- ZrTa₂Nb (space group P4/mmm): r²SCAN mean Bader basin volume (Zr) 16.7 Å³, mean Bader basin volume (Ta) 21.7 Å³, mean Bader basin volume (Nb) 17.2 Å³
- Ti₂RhPt (space group C2/m): r²SCAN field gradient Vzz (Ti) 0.40 ×10²¹ V/m², field gradient's asymmetry (Ti) 0.84, quadrupole coupling size (Ti) 2.42 MHz, highest NQR line (Ti) 0.479 MHz, field gradient Vzz (Rh) 3.38 ×10²¹ V/m², field gradient's asymmetry (Rh) 0.12
- AlBr₃·6H₂O (space group R-3c): r²SCAN+rVV10 energy above hull 0.0 meV/atom, cohesive energy 3.64 eV/atom, density 2.42 g/cm³ [experimental value: density = 2.5 g/cm³ (298 K)]
- HgPdTeO₆ (space group P-31c): r²SCAN electrons per atom (filled shells, Hg 5d) 9.9, band centre from the valence band top (filled shells, Hg 5d) -4.66 eV, electrons per atom (filled shells, Pd 4d) 7.8, band centre from the valence band top (filled shells, Pd 4d) -3.64 eV, electrons per atom (filled shells, Te 5s) 0.7, band centre from the valence band top (filled shells, Te 5s) -9.67 eV
- WMoCr (space group P3m1): r²SCAN reflectance (450 nm) 58 %, reflectance (550 nm) 59 %, reflectance (633 nm) 58 %, reflectance (650 nm) 58 %
- Ag2ZnSnTe4 (space group I-42m): r²SCAN+rVV10 mean Bader charge (Ag) 0.12 e, mean Bader charge (Zn) 0.59 e, mean Bader charge (Sn) 0.82 e, mean Bader charge (Te) -0.42 e
- SrLaPd₂ (space group P2₁/m): r²SCAN electrons per atom (filled shells, La 5d) 2.1, band centre from the Fermi level (filled shells, La 5d) -2.37 eV, electrons per atom (filled shells, La 4f) 0.2, band centre from the Fermi level (filled shells, La 4f) -2.47 eV, electrons per atom (filled shells, Pd 4d) 9.4, band centre from the Fermi level (filled shells, Pd 4d) -3.13 eV
- Ni₂RhAu (space group P4/mmm): r²SCAN resistivity times mean free path along worst axis 10.6 ×10⁻¹⁶ Ω m², spin polarisation of current 33 %
- Mg₅Ni₃O₈ (space group R-3m): r²SCAN+U electron mass (in the ab plane) 4.2 m_e, electron mass (along c) 12 m_e
- Ca₃UO₆ (space group P2₁/c): r²SCAN elastic constant (C11) 189 GPa, elastic constant (C12) 77.7 GPa, elastic constant (C13) 73.7 GPa, elastic constant (C22) 221 GPa, elastic constant (C23) 75.2 GPa, elastic constant (C33) 160 GPa
- ZnIrNbO6 (space group P42nm): r²SCAN Neel temperature 53 K, mean field temperature 87 K, Curie Weiss temperature -107 K, magnon bandwidth 29 meV, fastest magnon speed 11 km/s, slowest magnon speed 6.5 km/s
- Mn₂Co (space group C2/m): r²SCAN resistivity times mean free path along worst axis 38.0 ×10⁻¹⁶ Ω m²
- RbHoMgCl6 (space group P-31c): r²SCAN+rVV10 nearest neighbours (Mg–Cl) 2.51 Å, nearest neighbours (Ho–Cl) 2.62 Å, nearest neighbours (Rb–Cl) 3.24 Å
- LaY3B24 (space group Cmmm): r²SCAN electrons per atom (filled shells, B 2p) 2.5, band centre from the Fermi level (filled shells, B 2p) -6.14 eV
- VW2Al (space group Ama2): r²SCAN resistivity times mean free path along worst axis 33.2 ×10⁻¹⁶ Ω m²
- BaLa (space group P4/nmm): r²SCAN absorption of a small sphere in water (400 to 700 nm) 29 μm²/μm³, absorption of a small sphere in water (700 to 1350 nm) 6.1 μm²/μm³
- Mg2InGa6 (space group Immm): r²SCAN plasma frequency 5.58 eV, rms Fermi velocity 8.78 ×10⁵ m/s, resistivity times mean free path 14.8 ×10⁻¹⁶ Ω m², lowest plasma frequency 4.73 eV, highest plasma frequency 6.77 eV, resistivity times mean free path along best axis 10.6 ×10⁻¹⁶ Ω m²
- Ba₈Rh₂N (space group C2/m): r²SCAN+rVV10 plasma frequency 1.33 eV, rms Fermi velocity 2.17 ×10⁵ m/s, resistivity times mean free path 64.4 ×10⁻¹⁶ Ω m², lowest plasma frequency 1.18 eV, highest plasma frequency 1.43 eV, resistivity times mean free path along best axis 56.4 ×10⁻¹⁶ Ω m²
- LaAu₂AlGe (space group P4/nmm): r²SCAN interband ε2 (3 eV) 11, interband ε2 (5 eV) 8.5
- Ba₈Pd₂As (space group P-1): r²SCAN+rVV10 nearest neighbours (Ba–Pd) 3.26 Å, nearest neighbours (Ba–As) 3.34 Å
- Sc₂Au₂Ga (space group P4/mbm): r²SCAN interband ε2 (3 eV) 13, interband ε2 (5 eV) 5.3
- Ti₃Ga₂Al (space group Cmmm): r²SCAN elastic constant (C11) 200 GPa, elastic constant (C12) 87.9 GPa, elastic constant (C13) 88.7 GPa, elastic constant (C22) 200 GPa, elastic constant (C23) 89.1 GPa, elastic constant (C33) 200 GPa
- Pd8Al2Ge (space group C2/m): r²SCAN elastic constant (C11) 134 GPa, elastic constant (C12) 139 GPa, elastic constant (C13) 146 GPa, elastic constant (C22) 223 GPa, elastic constant (C23) 164 GPa, elastic constant (C33) 199 GPa
- BiMoO₄ (space group Pnc2): HSE06 computed least direct gap 1.48 eV
- Y₅HfP₆ (space group C2/m): r²SCAN volume 21.9 Å³/atom
- Zr₃TiSn₂ (space group Ibam): r²SCAN mean Bader basin volume (Zr) 18.3 Å³, mean Bader basin volume (Ti) 15.0 Å³, mean Bader basin volume (Sn) 31.4 Å³
- AuBi₂As (space group R3m): r²SCAN+rVV10 nearest neighbours (Bi–As) 2.95 Å, nearest neighbours (Au–Bi) 2.96 Å
- ScHf3Ru4 (space group Pmmm): r²SCAN electrons per atom (filled shells, Sc 3d) 1.8, band centre from the Fermi level (filled shells, Sc 3d) -2.07 eV, electrons per atom (filled shells, Hf 5d) 2.9, band centre from the Fermi level (filled shells, Hf 5d) -2.64 eV, electrons per atom (filled shells, Ru 4d) 7.4, band centre from the Fermi level (filled shells, Ru 4d) -2.32 eV
- RbCuBr₂F (space group P2₁/m): r²SCAN+U+rVV10 mean Bader charge (Rb) 0.87 e, mean Bader charge (Cu) 1.01 e, mean Bader charge (Br) -0.56 e, mean Bader charge (F) -0.77 e
- KCeHg2Br8 (space group P-1): r²SCAN+rVV10 electron mass within layers 0.57 m_e, electron density of states mass 0.58 m_e, effective density of conduction states at 300 K 1.1e+19 per cm³, distance to the next conduction band of its spin 0.28 eV, distance to the conduction bottom of the other spin 0.01 eV, hole density of states mass 19 m_e
- TlCuOsCl₆ (space group C2): r²SCAN+rVV10 band centre from the valence band top (filled shells, Os 5d) -2.96 eV, electrons per atom (filled shells, Cl 3p) 5.4, band centre from the valence band top (filled shells, Cl 3p) -3.95 eV
- Ba4PbS5 (space group I4): HSE06 computed band gap 3.04 eV